crystal	case	functional	remark	N_s↑ − N_s↓ in the atom's PAW sphere [electrons]	p-projected spin density integrated over the atomic PAW sphere [electrons]	d spin density integrated over the atom's PAW sphere [electrons]
low-density amorphous InGaZnO4 (4.75 g/cm³)	In atom (neighbours O at 2.05, 2.09, 2.09 and 2.15 Å; H at 1.85 Å; nearest metal Ga at 2.91 Å; 1.85 Å from the defect) at interstitial H (charge 0; as H on metal; nearest metals In at 1.8 Å, Ga at 3.0 Å, Ga at 3.6 Å, Zn at 3.6 Å and Zn at 4.3 Å)	LAK on r²SCAN geometries	a learned potential made the glass; the structure isn't a minimum in HSE06; this form is never the stable one in HSE06	-0.031	-0.013	0.049